Task: estimate the PBEsol result for a neutral vacancy on the Al sublattice in CuAu-ordered AlInAs₂ ((001)-oriented, in-plane biaxial strain of -2.4%, supercell size 32 atoms).
Answer: mean outward displacement of first-shell atoms from the defect site -0.368 Å and maximum displacement of a host atom from its unrelaxed position 0.370 Å